Q: What does r²SCAN give for Zr$_4$S$_5$O$_3$ (space group No. 6)?
A: The mean distance from O to its 3 nearest neighbours is 2.172 Å and the mean distance from S to its 3 nearest neighbours is 2.610 Å.